Within r2SCAN+rVV10, the (01-1) facet of triclinic Ag2CdGeTe3Se (#1) is found to have a surface energy γ of 0.40 J/m^2.
tetragonal Fe3Pt4Ga (#123) was studied in r2SCAN, where its volume per atom equals 14.1 Å^3/atom.
The (100) facet of tetragonal Mn2Ga5 (#127) was studied in BEEF-vdW, on RPBE's structures, where its O adsorption energy (BEEF-vdW) equals -0.43 eV, its N adsorption energy (BEEF-vdW) equals 0.04 eV and its ΔE_N* − ΔE_O* from BEEF-vdW equals 0.47 eV.
Within r2SCAN, NpNi4Pt (F-43m) is found to have a volume per atom of 13.6 Å^3/atom.
Within r2SCAN, a neutral O vacancy in rhombohedral LaBiO3 (#161) is found to have a M_tot(with vacancy) − M_tot(pristine) of 0.00 Bohr magnetons.
Within r2SCAN+rVV10, trigonal FeIn36Te18Se17 (#156) is found to have a calculated bandgap of 0.52 eV.
Within r2SCAN, tetragonal Hf2Cu2Ga3 (#139) is found to have a volume per atom of 15.9 Å^3/atom.
Within r2SCAN, the (10-14) facet of calcite-type gallium borate is found to have an ionization potential (IP) of 7.77 eV.
triclinic Y16Bi15CoO48 (#1) was studied in r2SCAN, where its ΔEf equals -2.52 eV per atom.
Within r2SCAN, the (0001) facet of rhombohedral Ba3MoN3 (#148) is found to have a WF of 2.40 eV.
Within HSE06, triclinic Ag16In15TaTe24Se8 (#1) is found to have a calculated bandgap of 0.29 eV.
Within DD-r2SCANH with spin-orbit coupling, orthorhombic Sb2Se2S (#62) is found to have an excess of the smallest direct bandgap over the fundamental bandgap at the DD-r2SCANH level of 0.12 eV.
rhombohedral LiMnI3 (#148) was studied in r2SCAN+U, where its shear modulus equals 10 GPa and its Young's modulus (Y) equals 27 GPa.
cubic Sc3RhO6 (#206) was studied in r2SCAN, where its total magnetic moment per atom equals 0.00 Bohr magnetons per atom.
Ta2NbC3 (P63/mmc) was studied in r2SCAN, where its density equals 12.19 g/cc, its E_compound − E_competing phases equals 14 meV/atom, its E_coh equals 8.20 eV per atom and its density of states at the Fermi level equals 0.34 per eV per atom.
Within HSE06, Ga11AlSi36C36N12 (Cm) is found to have a calculated band gap including spin-orbit coupling of 3.59 eV.
Within PBEsol, the (01-12) facet of Ti5Al2C3 MAX phase is found to have a surface energy γ of 2.24 J/m^2.
orthorhombic NdCr2B6 (#71) was studied in r2SCAN, where its volume per atom equals 9.5 Å^3/atom.
Within r2SCAN, tetragonal Zr6Pb2O (#128) is found to have a volume per atom of 20.5 Å^3/atom.
Within r2SCAN, tetragonal Nb8Rh23Zn (#123) is found to have a ΔEf of -0.56 eV per atom.
The (010) surface of Ga5P3Te3 (Pmm2) was studied in r2SCAN, where its adsorption energy of the undissociated H2 molecule with the r²SCAN meta-GGA equals -0.06 eV.
hexagonal YMgAl (#189) was studied in r2SCAN, where its ΔEf equals -0.36 eV per atom.
NaTaS2 (P63/mmc) was studied in r2SCAN, where its volume per atom equals 17.7 Å^3/atom.
cubic potassium cesium antimonide was studied in r2SCAN+rVV10, where its calculated bandgap equals 1.71 eV. In experiments on it, the band gap is 1.0 eV (cubic, p-type photocathode).
triclinic Y7Cu3Te12 (#1) was studied in r2SCAN+rVV10, where its volume per atom equals 30.6 Å^3/atom.
Within r2SCAN, the (10-13) facet of hexagonal ZrBi (#194) (remark: perhaps lowered by a distortion) is found to have a surface energy γ of 0.82 J/m^2.
Within HSE06, alpha-dipotassium carbonate is found to have a calculated bandgap of 5.23 eV.
Within r2SCAN+U, LiTiVO4 (Imma) is found to have a B0 of 130 GPa.
Ni8Si2As (C2/m) was studied in r2SCAN+rVV10, where its total magnetic moment per atom equals 0.00 Bohr magnetons per atom.
Within r2SCAN+U, K3V3O8 (P-3m1) is found to have a shear modulus of 36 GPa and a Young's modulus (Y) of 90 GPa.
Y6Bi17PdO36 (P1) was studied in HSE06, where its calculated bandgap equals 1.86 eV.
Within r2SCAN+rVV10, rocksalt tantalum monocarbide is found to have a ΔEf of -0.72 eV per atom. As measured, TaC (Fm-3m) has a formation enthalpy of -144.7 kJ/mol (298 K).